Simulation summary

Cd2SeTe [Pmn21] (+2.25% shear strain between [001] and [100]) was studied in DFT (PBEsol), where its energy difference ΔE with respect to the unstrained lattice equals 0.598 meV per atom and its shear stress τ equals 0.269 GPa. Zn2SeTe [P3m1, no. 156] (+1% biaxial strain in the (10-10) plane) was studied in Stillinger-Weber (force field), where its energy difference ΔE with respect to the unstrained lattice equals 1.962 meV per atom and its average in-plane stress (tensile positive) equals 1.210 GPa. Within PET-OMat-S (machine-learned potential), Au2AgIn [Pmm2, no. 25] (+1.2% shear strain between [001] and [100]) is found to have an energy difference ΔE with respect to the unstrained lattice of 0.237 meV per atom and a shear stress τ of 0.326 GPa. SnGe4Si [P3m1, no. 156] (-1.5% biaxial strain in the (11-20) plane) was studied in GFN1-xTB (tight binding), where its energy difference ΔE with respect to the unstrained lattice equals 4.227 meV per atom and its average in-plane stress (tensile positive) equals -1.828 GPa. Within DFT (r2SCAN), Ba2ZrTiO6 [P4/mmm, no. 123] (-3% uniaxial strain along [110]) is found to have an energy difference ΔE with respect to the unstrained lattice of 11.71 meV per atom and a uniaxial stress σ (positive in tension) of -9.449 GPa. Within DFT (PBE), BaPbSn2O6 [Amm2, no. 38] (+3% biaxial strain in the (001) plane) is found to have an energy difference ΔE with respect to the unstrained lattice of 19.38 meV per atom and an average in-plane stress (tensile positive) of 6.973 GPa. In3GaAs2Sb2 [P-4m2, no. 115] (-0.75% biaxial strain in the (001) plane) was studied in DFT (PBE), where its energy difference ΔE with respect to the unstrained lattice equals 0.774 meV per atom and its average in-plane stress (tensile positive) equals -0.510 GPa. Within PET-OMAD-S (machine-learned potential), PtGe3Se3Te [P4/mmm, no. 123] (-2% uniaxial strain along [110]) is found to have an energy difference ΔE with respect to the unstrained lattice of 1.188 meV per atom and a uniaxial stress σ (positive in tension) of -0.927 GPa. Within PET-MAD-S 1.6 (machine-learned potential), CuAl2-type Zr2Ni (-1.5% uniaxial strain along [100]) is found to have an energy difference ΔE with respect to the unstrained lattice of 0.354 meV per atom and a uniaxial stress σ (positive in tension) of -0.509 GPa. Within MACE-MPA-0 (machine-learned potential), VNiSi [F-43m, no. 216] (+1.5% biaxial strain in the (111) plane) is found to have an energy difference ΔE with respect to the unstrained lattice of 5.324 meV per atom and an average in-plane stress (tensile positive) of 4.088 GPa. Within r2SCAN+D3(BJ), Mo2SSe2Te [Pm, no. 6] (-1% uniaxial strain along [010]) is found to have an energy difference ΔE with respect to the unstrained lattice of 1.198 meV per atom and a uniaxial stress σ (positive in tension) of -1.754 GPa. Ga3PSb2 [Imm2, no. 44] (-3.6% biaxial strain in the (010) plane) was studied in DFT (PBEsol), where its energy difference ΔE with respect to the unstrained lattice equals 28.18 meV per atom and its average in-plane stress (tensile positive) equals -4.833 GPa. Sr2ZrSnO6 [I4/m] (+2% biaxial strain in the (110) plane, other dimensions held) was studied in DFT (PBEsol), where its energy difference ΔE with respect to the unstrained lattice equals 12.90 meV per atom and its average in-plane stress (tensile positive) equals 7.388 GPa. SnSi3O8 [P2/m, no. 10] (-0.8% biaxial strain in the (001) plane) was studied in rigid-ion Morse (force field), where its energy difference ΔE with respect to the unstrained lattice equals 1.711 meV per atom and its average in-plane stress (tensile positive) equals -3.766 GPa. spinel TiS2 (+1.5% biaxial strain in the (001) plane) was studied in MACE-MPA-0 (machine-learned potential), where its energy difference ΔE with respect to the unstrained lattice equals 1.511 meV per atom and its average in-plane stress (tensile positive) equals 0.800 GPa. Within PET-OMAD-S (machine-learned potential), ScInN2 [Cm, no. 8] (+1.2% shear strain between [001] and [010]) is found to have an energy difference ΔE with respect to the unstrained lattice of 0.242 meV per atom and a shear stress τ of 0.427 GPa.